Formula & System & Theory & Remark & Result \\
\hline
reaction 5/2 Mo(s) + HCHO(g) → Mo2C(s) + 1/2 MoO2(s) + H2(g) & - & r2SCAN+rVV10//rev-vdW-DF2 & not checked against measurements & ΔE$_{el}$ for the reaction -2.65 eV; reaction free energy at 200 °C with each gas at 1 bar -2.51 eV; reaction free energy at 300 °C with each gas at 1 bar -2.45 eV; reaction free energy at 400 °C with each gas at 1 bar -2.39 eV \\
gas-phase dipolar dissociation e⁻ + SnH$_{2}$(PH$_{3}$) → SnH$_{2}$⁻ + PH$_{3}$⁺ + e⁻ & - & CCSD(T)//ωB97X-D3(BJ) & not checked against measurements & E$_{th}$ (thermochemical, 0 K) 9.22 eV \\
(101) surface of α-cristobalite SiO$_{2}$ with 4.9 Q³ silanols/nm² & band of the O-H stretch of weakly hydrogen-bonded OH bonded to Si (3 modes per cell) at the reacting site after the step O-H* + SiMe3Cl → O-SiMe2Cl* + CH4, 1.6 nm² supercell & DFT-PBEsol & not checked against measurements; the product may have lower forms; rough, from few k-points & in-plane infrared intensity I$_{x}$ + I$_{y}$ per cell 1600 km/mol \\
amorphous phase of In-Ga-Zn-O with 1:4:1 cation stoichiometry & O atom (bonded to 1 In, 2 Ga and 1 Zn at 1.89 to 2.43 Å), no defects, quench #2 & LAK on r2SCAN geometries & such values missed their lab check; a learned potential made the glass & electric quadrupole coupling constant C_Q of the O-17 nucleus 4.93 MHz \\